| formula | symmetry | case | theory | remark | result |
|---|---|---|---|---|---|
| LaReO₄(CO₃) | P2₁ | - | r2SCAN+rVV10 | - | shear modulus 25 GPa; Young's modulus 65 GPa |
| Ta7C8 | Fm-3m | no spin | r²SCAN | - | theoretical band gap 0.0 eV |
| Gd₂V₂O₂Se₃ | C2/m | - | HSE06 | - | theoretical band gap 2.5 eV |
| NiSi (nickel monosilicide) | Immm | - | r²SCAN | - | magnetic moment 0.0 μB/atom |
| Zr₅Ir₃C | P6₃/mcm | - | r²SCAN | - | density 11.05 g/cm³; energy above competing phases 78 meV/atom; cohesive energy 7.22 eV/atom; states at Fermi level 0.90 per eV per atom |
| Pt2CuSn4 | R-3m | - | r²SCAN | - | density 10.55 g/cm³; energy above competing phases 12 meV/atom; cohesive energy 4.41 eV/atom; states at Fermi level 0.34 per eV per atom |
| PdGeS | Pca2₁ | - | r²SCAN | - | shear modulus 63 GPa; Young's modulus 161 GPa |
| AgHF₂ (silver hydrogen fluoride) | Amm2 | - | r²SCAN | - | magnetic moment 0.0 μB/atom |
| Cs2Sn2O3 | R-3m | - | HSE06 | - | theoretical band gap 1.7 eV |
| ScNi2P2 | I4/mmm | - | r²SCAN | - | volume 13 Å³/atom |
| CsPr₅Ru₉Ir₃Si₁₀Sb₂ | Pmm2 | - | r²SCAN | 4f moments left out | magnetic moment 0.0 μB/atom |
| Hf₂Pt₂AlSb | I4̄2d | neutral Pt vacancy | r²SCAN | - | change of the net moment by a vacancy 0.00 μB |
| Si(CN₂)₂ (silicon dicarbodiimide) | P4̄n2 | (111) surface | r²SCAN | - | ionization potential 4.8 eV |
| Ta₅SeS₂ | P4mm | - | r2SCAN+D4 | - | density 12.03 g/cm³; energy above competing phases 87 meV/atom; states at Fermi level 0.46 per eV per atom |
| ThHf₂O₆ | P2₁/c | - | r²SCAN | - | magnetic moment 0.0 μB/atom |
| LiMg2Al2PTe4 | C2221 | - | evGW0 | - | theoretical band gap 2.2 eV |
| Pt₃Au₃Zn₂Al₄(112̄0) surface | P3̄m1 | slab: large | RPBE | - | adsorption energy of H by RPBE 0.09 eV |
| Y₂CdGa₃Ge(0001) surface | P3̄m1 | - | PET-MAD, on structures that it relaxed and DFT didn't | on (0001), O next to Cd, H to Cd and Ge | barrier to splitting gaseous H2O by a learned potential, which relaxed the structures 0.73 eV; barrier to splitting adsorbed H2O by a learned potential, which relaxed the structures 1.22 eV; transition-state energy for splitting H2O by a learned potential, which relaxed the structures 0.73 eV |
| Y₂MgPdO₆(112̄) surface | P2₁/c | - | r²SCAN | - | ionization potential 6.2 eV |
| KBa₇Sr₇Cm(O₂)₁₆ | P1 | - | r²SCAN | - | volume 16 Å³/atom |
| Zn₂₃Be₂S₂₄ | Cm | - | r²SCAN | - | electronic permittivity by r2SCAN 5.67 |
| CaY₃Ge₃ | R3c | - | r²SCAN | - | bulk modulus 63 GPa |
| Ba₄Sr₃LaO₈ | I4/mmm | - | r2SCAN+rVV10 | - | shear modulus 46 GPa; Young's modulus 118 GPa |
| Li2MgSiTe2Se2 | Pc | - | r2SCAN+rVV10 | - | density 3.76 g/cm³; cohesive energy 3.44 eV/atom |
| Hf₂S₃ | C2/m | - | r²SCAN | - | bulk modulus 91 GPa |
| Hg₄Zr₁₁N₁₀ | P3̄m1 | - | r²SCAN | - | density 8.96 g/cm³; energy above competing phases 23 meV/atom; cohesive energy 6.06 eV/atom; states at Fermi level 0.34 per eV per atom |
| LiCu₂SbS₄(001) surface | I4̄2m | - | r2SCAN+rVV10 | - | ionization potential 5.3 eV |
| Ba₈Ru₇O₂₄ | P3̄m1 | - | HSE06 | - | theoretical least direct gap 1.55 eV |
| RbAgIn2O4 | P-3m1 | - | an optimally tuned hybrid (PBE-based) | - | tuned share of exact exchange at short range 22.5 %; spread of the Wannier function that it's tuned on 1.53 Å² |
| LaNi₄B(112̄2) surface | P6/mmm | no spin | r²SCAN | - | work function 3.5 eV |
| Lu₃Ru₄Ge₁₃ | Pm3̄n | - | r²SCAN | - | density 8.73 g/cm³; energy above competing phases 72 meV/atom; cohesive energy 4.81 eV/atom; states at Fermi level 0.30 per eV per atom |
| SrNb₂O₆ (strontium metaniobate) | P3̄1m | - | r²SCAN | - | bulk modulus 103 GPa |